## Al1 C1 W4 (I422)
DFT-HSE06 results
remark: doubtful: the cell and its end members may not have kept one structure
enthalpy of mixing ΔH_mix from the I4/mcm end members W2Al and W2C: 192.5 meV atom⁻¹